Calculated properties

Crystal  Space group  System  Method  Result
Ga4Al3As7  C2, no. 5  C2-type order, 62% pairs of dissimilar atoms  SevenNet-0+D3(BJ) (machine-learned potential)  elastic Debye temperature 299.1 K
HfTiNi2Cu2In2  P-4m2  P-4m2 order with 33% unlike pairs  DFT (PBEsol)  density of states within about 0.4 eV of the Fermi level 0.488 states/eV per atom; energy relative to the P-4m2 order with 100% unlike pairs 82.89 meV/atom
W2MnPtNi2  P4mm, no. 99  -  DFT (PBEsol)  net moment 0.0 μB per atom
BaMg2P2O8  P-3  -3% biaxial strain in the (0001) plane  HSE06 hybrid DFT  lattice constant a 5.173 Å; lattice constant c 8.333 Å; density 3.232 g/cm³; mean distance to the nearest neighbour 1.672 Å; shortest distance from O to its first shell of neighbours 1.506 Å; longest distance from O to its first shell of neighbours 1.535 Å
YPd2Mg3  P6/mmm, no. 191  -  MACE-MPA-0 (machine-learned potential)  elastic constant C44 38.10 GPa; Poisson's ratio (Hill average) 0.292; longitudinal speed of sound in a polycrystal 4.518 km/s; transverse speed of sound in a polycrystal 2.447 km/s; elastic Debye temperature 297.6 K
SrLiSeF  P4/nmm  -  PET-MAD-S 1.6 (machine-learned potential)  volume 19 Å³ per atom
V2MoO8  Cmm2, no. 35  -  DD-r2SCANH  calculated smallest direct gap 2.764 eV
Ga4Al4Se7S  P3m1  +4.5% biaxial strain in the (0001) plane  HISS  calculated band gap 1.3 eV